DFT results

r2SCAN ΔSCF on r2SCAN+rVV10 geometries gives an O atom (bonded to H and O, and to Si of the surface) of intact adsorbed H2O2 on clean Si(100)-p(2×2) with buckled dimers (coverage 0.85 per nm²) (remark: not checked against measurements; at best metastable, as a reacted form is lower; less sure, as electrons probably drifted into a level that the hole pulls down) a core-level O 1s binding-energy shift (relative to O bonded to H and O in gaseous H2O2) of -1.29 eV and a final-state (screening) part of the O 1s shift (relative to O bonded to H and O in gaseous H2O2) of -4.29 eV.
HSE06 on r2SCAN geometries gives the (10-10) Holt-type IDB in GaN in P6<sub>3</sub>mc, #186 (after sliding sideways from the ideal structure, repeated every 30 Å) (remark: not checked against measurements) a calculated band gap narrowing of 1.301 eV, a valence band edge relative to the perfect crystal's of 1.221 eV, a conduction band edge relative to the perfect crystal's of -0.079 eV and a calculated band gap without the fault of 3.214 eV.
scalar-relativistic Hartree-Fock gives an isolated neutral Na–Cu atom pair (lowest electronic state found, relative to the separate atoms) (remark: not checked against measurements) an interaction energy (0.15 Å apart) of 10724.2 eV, an interaction energy (0.2 Å apart) of 6120.2 eV, an interaction energy (0.25 Å apart) of 3893.6 eV, an interaction energy (0.3 Å apart) of 2577.9 eV, an interaction energy (0.35 Å apart) of 1729.8 eV and an interaction energy (0.4 Å apart) of 1197.2 eV.
B2GP-PLYP-D3(BJ)//ωB97X-D3(BJ) gives the gas-phase dissociative electron attachment e⁻ + GeMe(vinyl) → GeMe⁻ + C2H3 (remark: not checked against measurements) a thermochemical threshold energy at 0 K of 2.48 eV.
HSE06-D3(BJ)//r2SCAN+rVV10 predicts that the reaction N-SiCl3* + NH3 → N-SiCl2(NH2)* + HCl (co-reactant's ligand exchange; following N-H* + SiCl4 → N-SiCl3* + HCl; the grafted Si is bonded to one NH of the surface) on β-Si<sub>3</sub>N<sub>4</sub> (0001) surface with NH<sub>2</sub> and NH densities of 6.0 and 6.0 nm⁻², respectively (1.50 nm² cell) (remark: r2SCAN+rVV10 missed its lab check on barriers) has an activation barrier (from the adsorbed state) of 0.48 eV, a transition-state energy (relative to the separated reactants) of 0.16 eV, a reverse barrier (from the adsorbed products) of 1.01 eV and an overall barrier (largest rise from any state to a later one, desorption included) of 1.17 eV.
PBEsol (partly with r2SCAN force constants) + T-matrix gives a fluorine dopant on an oxygen site (F<sub>O</sub>) in bromellite (BeO) (charge +1) (remark: not checked against measurements; the defect's scattering is probably a little low; a weak resonance can come from the cell's size) a resonant phonon-scattering frequency of 7.3 THz.
optB88-vdW//rev-vdW-DF2 predicts that the reaction Ru(Cp)* + O* → Ru(cyclo[CCHCHCHCH])* + OH* on Ru(10-15) (remark: this method puts whole depositions too far uphill) has a reaction energy (each species adsorbed separately) of 0.49 eV.
harmonic transition-state theory on rev-vdW-DF2 predicts that the reaction CoCl2* + H* → CoCl* + HCl* on Co/Si-terminated CoSi2(110) (remark: this method missed its lab check on barriers) has a log10 of the forward rate constant in s⁻¹ (200 °C, per site at unit coverages) of -2.9, a log10 of the forward rate constant in s⁻¹ (300 °C, per site at unit coverages) of 0.3, a log10 of the forward rate constant in s⁻¹ (400 °C, per site at unit coverages) of 2.6 and a log10 of the backward rate constant in s⁻¹ (300 °C, per site at unit coverages) of 0.3.
ωB97X-D3(BJ) gives the reactant complex of the gas-phase abstraction Ru(EtCp)(dmpd) + OH → Ru(cyclo[C(CHCH3)CHCHCHCH])(dmpd) + H2O (doublet; dmpd: 2,4-dimethylpentadienyl) an entropy at 298 K and 1 bar relative to the separated reactants of -135.3 J/(mol K), a Ru-O distance (additional bond between the two reactants) of 2.57 Å, a Ru-O Mayer bond order (additional bond between the two reactants) of 0.43, a total Hirshfeld charge on the first reactant's atoms of 0.27 e and a net spin population on the first reactant's atoms of 0.48.
RPBE//rev-vdW-DF2 predicts that loss of one H atom from adsorbed CH<sub>3</sub>C(CH)O to the surface, forming CH<sub>3</sub>C(C)O* and H*, on Al-terminated RuAl(100) (remark: not checked against measurements) has a reaction energy (each species adsorbed separately) of 0.50 eV.
r²SCAN gives C in Fd-3m, #227 (in tension along [221], other stresses relaxed) a stiffness of the softest long-wavelength acoustic wave (at 12.5% tensile strain) of 130.9 GPa.
r2SCAN+rVV10 gives antipolar o-Hf<sub>0.5</sub>Zr<sub>0.5</sub>O<sub>2</sub> (Pbca) with Ti substituted at 6.25% of the cation sites (clamped to the polar phase's (001) plane at -1% biaxial strain, in its own lowest orientation, one quasi-random Hf15Zr15Ti2O64 cell) an effective coordination number of O of 3.4 and a mean bond length of O of 2.124 Å.